Calculated properties

Task: estimate the r2SCAN result for Mn5Ge4O18 [C2/m, #12].
Answer: energy of formation -1.92 eV/atom

Task: estimate the r2SCAN result for Ni2La2Se [P63/mmc, #194].
Answer: energy of formation -1.05 eV/atom